{"formula": "ordered Hg0.5Cd0.5Se0.5Te0.5", "sg": "Pmm2, #25", "case": "-3% (010) biaxial strain", "xc": "PBEsol", "mean atomic volume [Å^3/atom]": 31}
{"formula": "WSSe", "sg": "P-6m2, #187", "case": "+0.8% (0001) biaxial strain", "xc": "r2SCAN+D3(BJ)", "energy difference ΔE with respect to the unstrained lattice [meV atom⁻¹]": 2.078, "average in-plane stress (tensile positive) [GPa]": 2.144}
{"formula": "VSeTe", "case": "2D sheet", "xc": "PBE", "N(E) within ~0.2 eV of EF [states/eV per atom]": 0.548, "degree of spin polarisation around EF [%]": -53.50, "largest atomic spin magnetic moment [μB]": 0.775}
{"formula": "Co8TiNb2Ta", "sg": "P3m1, #156", "case": "+0.5% uniaxial deformation along [0001]", "xc": "PET-OMat-S (machine-learned potential)", "mean atomic volume [Å^3/atom]": 13}